Calculated properties

- crystalline Ir3Re on amorphous Al2O3: r²SCAN with HSE06 band edges (remark: a learned potential made the glass; doubtful) hole Schottky barrier 3.503 eV
- Ca0.6Hf0.4O1.4/4H-SiC: r²SCAN with hybrid band edges (remark: a learned potential made the glass) hole tunneling barrier 2.71 eV
- largely disordered CaRe/ZrO2 interface, interfacial oxygen 4.5 nm⁻²: r²SCAN with HSE06 band edges (remark: a learned potential made the glass; doubtful) hole Schottky barrier 4.394 eV
- Pb3Tc/Al2O3 interface: r²SCAN with HSE06 band edges (remark: a learned potential made the glass; doubtful) hole Schottky barrier 4.256 eV
- crystalline Ta/Al2O3 interface, interfacial oxygen 7 nm⁻²: r²SCAN with HSE06 band edges (remark: a learned potential made the glass; doubtful) hole Schottky barrier 4.325 eV
- Si0.8Hf0.2O1.45N0.36/GaN: r²SCAN with hybrid band edges (remark: a learned potential made the glass) hole tunneling barrier 0.272 eV
- amorphous Mg0.5Si0.5O0.91N0.39 on GaN: r²SCAN with hybrid band edges (remark: a learned potential made the glass) hole tunneling barrier 0.317 eV
- δ-NbN(100) on an orthorhombic BiF3(010) substrate: r²SCAN+rVV10 with HSE06 band edges (remark: this method failed a lab check: a barrier's change between two metals on one substrate) hole Schottky barrier 5.36 eV
- Sc0.7Tm0.3O0.91N0.39/GaN: r²SCAN with hybrid band edges (remark: a learned potential made the glass; 4f levels left out) hole tunneling barrier -0.63 eV
- CdTl/ZrO2 interface: r²SCAN with HSE06 band edges (remark: a learned potential made the glass; doubtful) hole Schottky barrier 3.948 eV
- crystalline MoZrC2/HfO2 interface: r²SCAN with HSE06 band edges (remark: a learned potential made the glass; doubtful) hole Schottky barrier 3.604 eV
- amorphous Al0.8Sc0.2O1.5 on GaN: r²SCAN with hybrid band edges (remark: a learned potential made the glass) hole tunneling barrier 1.115 eV
- Ti0.8Ga0.2O1.9/GaN: r²SCAN with hybrid band edges (remark: a learned potential made the glass) hole tunneling barrier 1.031 eV
- HfTi on amorphous HfSiO4: r²SCAN with HSE06 band edges (remark: a learned potential made the glass; doubtful) hole Schottky barrier 4.743 eV
- Mg0.8Y0.2O1.1/4H-SiC: r²SCAN with hybrid band edges (remark: a learned potential made the glass) hole tunneling barrier 2.494 eV
- Tm0.9Y0.1O1.5/GaN: r²SCAN with hybrid band edges (remark: a learned potential made the glass; 4f levels left out) hole tunneling barrier 1.212 eV
- FeZn on amorphous Al2O3: r²SCAN with HSE06 band edges (remark: a learned potential made the glass; doubtful) hole Schottky barrier 4.564 eV
- Ga0.8Nb0.2O1.7/GaN: r²SCAN with hybrid band edges (remark: a learned potential made the glass) hole tunneling barrier 1.226 eV
- crystalline NbRe/ZrO2 interface, interfacial oxygen 2 nm⁻²: r²SCAN with HSE06 band edges (remark: a learned potential made the glass; doubtful) hole Schottky barrier 3.845 eV
- Sr0.6Be0.4O/GaN: r²SCAN with hybrid band edges (remark: a learned potential made the glass) hole tunneling barrier 0.966 eV
- Al0.5Si0.5O1.27N0.32/4H-SiC: r²SCAN with hybrid band edges (remark: a learned potential made the glass) hole tunneling barrier 2.06 eV
- Hf0.7Sr0.3O1.7/4H-SiC: r²SCAN with hybrid band edges (remark: a learned potential made the glass) hole tunneling barrier 2.523 eV
- W3Cd/SiO2 interface: r²SCAN with HSE06 band edges (remark: a learned potential made the glass; doubtful) hole Schottky barrier 5.334 eV
- amorphous Al0.8Lu0.2O1.5 on 4H-SiC: r²SCAN with hybrid band edges (remark: a learned potential made the glass) hole tunneling barrier 2.686 eV
- Au3W on amorphous SiO2: r²SCAN with HSE06 band edges (remark: a learned potential made the glass; doubtful) hole Schottky barrier 4.451 eV
- GaLu on amorphous Al2O3: r²SCAN with HSE06 band edges (remark: a learned potential made the glass; doubtful) hole Schottky barrier 4.854 eV
- crystalline W3MoN4/HfO2 interface, interfacial oxygen 7 nm⁻²: r²SCAN with HSE06 band edges (remark: a learned potential made the glass; doubtful) hole Schottky barrier 2.825 eV
- Si0.6Sc0.4O1.8/4H-SiC: r²SCAN with hybrid band edges (remark: a learned potential made the glass) hole tunneling barrier 2.699 eV
- crystalline Ir3Al/HfSiO4 interface: r²SCAN with HSE06 band edges (remark: a learned potential made the glass; doubtful) hole Schottky barrier 3.897 eV
- crystalline Ta3Al/Al2O3 interface: r²SCAN with HSE06 band edges (remark: a learned potential made the glass; doubtful) hole Schottky barrier 4.454 eV
- largely disordered Mg3Nb/HfO2 interface, interfacial oxygen 4.5 nm⁻²: r²SCAN with HSE06 band edges (remark: a learned potential made the glass; doubtful) hole Schottky barrier 4.492 eV
- crystalline Ag3Ta on amorphous ZrO2 with 7 O/nm² between them: r²SCAN with HSE06 band edges (remark: a learned potential made the glass; doubtful) hole Schottky barrier 3.037 eV